{"compound": "stannite-type Cu2HgSiTe4", "method": "r2SCAN", "volume [Å³ per atom]": 28.0}
{"compound": "monoclinic RbCO2N3", "space_group": "#6", "method": "HSE06", "volume [Å³ per atom]": 21.7}